Computed values

compound	symmetry	functional	enthalpy of formation [eV atom⁻¹]
TlCuSeO5H	P2_1/m, monoclinic	r²SCAN	-0.86